orthorhombic Be<sub>2</sub>Ti<sub>3</sub>ZrB<sub>2</sub> (#25)
functional: DFT (r2SCAN)
crystal density: 4.56 g cm⁻³
ΔE vs. competing phases: 118 meV atom⁻¹
atomisation energy per atom: 5.39 eV per atom
density of states at the Fermi energy: 0.38 per eV per atom

tetragonal Ni<sub>2</sub>CoSc<sub>3</sub>Sb<sub>3</sub> (#119)
functional: DFT (PBE)
crystal density: 6.55 g cm⁻³
ΔE vs. competing phases: -5 meV atom⁻¹
atomisation energy per atom: 4.70 eV per atom
density of states at the Fermi energy: 0.64 per eV per atom